SrMgPt₂Ga₄ (space group Amm2, no. 38); r2SCAN; first-neighbor distance r(Pt–Ga): 2.57 Å; first-neighbor distance r(Mg–Pt): 2.79 Å; first-neighbor distance r(Sr–Pt): 2.82 Å